Within LAK on r2SCAN geometries, a Zn atom (bonded to 3 O; to 4 O without the defect; 2.66 Å from the defect) at an O vacancy (charge 0; the missing O was bonded to 1 In and 3 Zn; nearest metals Zn at 1.8 Å, In at 1.9 Å, Zn at 2.3 Å and Zn at 2.7 Å) in amorphous InGaZnO4 of low density (5.24 g/cm³) (remark: such values missed their lab check; a learned potential made the glass) is found to have a ⁶⁷Zn C_Q of 60.7 MHz.